At the PW91 level, Ga3 O6 Sc1 (space group R3) (remark: doubtful: it includes the strain energy of another functional's geometry) shows an enthalpy of mixing ΔH_mix from the R-3 end members Sc2O3 and Ga2O3 of 31.83 meV per atom.
At the HSE03 level, Sc3GaO6 (space group R-3) (remark: doubtful: it includes the strain energy of another functional's geometry) shows an enthalpy of mixing ΔH_mix from the R-3 end members Sc2O3 and Ga2O3 of 21.57 meV per atom.